{"formula": "monoclinic Sr3AlN3", "sg": "P21/c", "case": "(001) surface, Sr termination above N, from the bulk band edges", "xc": "r2SCAN", "ionization energy [eV]": 2.28}